Compound	Space group	Case	Theory	Remark	Surface formation energy [J/m2]
Zn2Fe (1 1 0)	I4/mmm	3.6 Å film	DFT (r2SCAN)	-	1.43
W5Ta3 (1 1 0)	P4/mmm	6.8 Å film	DFT (r2SCAN)	-	3.35
LaPdP	P63/mmc	(11-20) surface, 4.2 Å film	DFT (PBEsol)	-	1.35
La5YAg4	P4/mmm	(101) surface, 11.0 Å film	r2SCAN+rVV10+SOC	doubtful: it includes the strain energy of another functional's geometry	1.16
Sn2Zn2SrBa (11-20)	P-3m1	4.6 Å film	r2SCAN+SOC	doubtful: it includes the strain energy of another functional's geometry	0.74
MgFe2	P63/mmc	(10-10) surface, 8.3 Å film	DFT (r2SCAN)	-	1.44
AlZnAsS (11-20)	R3m	9.8 Å film	hybrid DFT (HSE06)	-	0.61
ZnAg2La (11-20)	R-3m	9.1 Å film	DFT (r2SCAN)	-	0.96